{"formula": "Ge2Ga2Te5", "sg": "P-3m1", "xc": "DFT (LDA)", "DOS within ~0.2 eV of E_F [states/eV per atom]": 0.434}